Computed values

At the DFT-PBEsol level, a V_Pt× center in Y2PtAl6Ge4 (R-3m) (52-site supercell) shows an average DOS within approximately ±0.4 eV of the Fermi level of 0.265 states/eV per atom.
At the DFT-HSE06 level, Ta8Nb2C7S (Cm) (short dopant–dopant distance) shows an average DOS within approximately ±0.4 eV of the Fermi level of 0.276 states/eV per atom.
According to DFT-PBEsol, a neutral Ti vacancy in Ti3Co2Al3 (P-62m) (24-atom cell) has an average DOS within approximately ±0.4 eV of the Fermi level of 0.727 states/eV per atom.
According to DFT-r2SCAN, a Mg_Sc center in YScAl4 (F-43m) (substitution level 1/8) has an average DOS within approximately ±0.4 eV of the Fermi level of 0.499 states/eV per atom.
At the HISS level, a V_La× center (next to 4 Al and 4 Mg) in MgLa3Al2 (P-3m1) (48-site supercell) shows an average DOS within approximately ±0.4 eV of the Fermi level of 0.552 states/eV per atom.
According to HSE03, a neutral Ni vacancy in Ca2MgNi2 (P4/mbm) (30-atom cell) has an average DOS within approximately ±0.4 eV of the Fermi level of 0.494 states/eV per atom.
According to HSE06+D3(BJ), Zr4SnSe5Te5 (P3m1) has an average DOS within approximately ±0.4 eV of the Fermi level of 0.156 states/eV per atom.
At the r2SCAN-L level, Zr5Te6 (P-3m1) shows an average DOS within approximately ±0.4 eV of the Fermi level of 0.609 states/eV per atom.
According to DFT-PBEsol, a Vac_Nb× center (site 1 of 2) in HfNb2VN4 (P3m1) (32-site supercell) has an average DOS within approximately ±0.4 eV of the Fermi level of 0.381 states/eV per atom.
According to vdW-DF3-opt2, W2Mo13 (P-1) has an average DOS within approximately ±0.4 eV of the Fermi level of 0.633 states/eV per atom.
At the DFT-HSE06 level, a Co_Pd center in PdAl2 (Fm-3m) (substitution level 1/8) shows an average DOS within approximately ±0.4 eV of the Fermi level of 0.358 states/eV per atom.
According to r2SCAN+D3(BJ), an Au_Cu center (4-fold site) in Sr2AgCu3As4 (C222) (substitution level 1/9) has an average DOS within approximately ±0.4 eV of the Fermi level of 0.326 states/eV per atom.